{"compound": "initially bare anatase TiO2(001), after adsorbing 0.8 HF per nm²", "system": "1.28 nm² cell", "method": "r2SCAN+rVV10", "remark": "a rebuilt layer, which a real surface needn't reach; from a provisional projection; the starting surface has a lower form", "mean F-Ti ICOHP for added F bonded to 2 Ti [eV]": -3.07, "average covalent bond order ICOBI between F and Ti for newly added F bonded to 2 Ti": 0.38}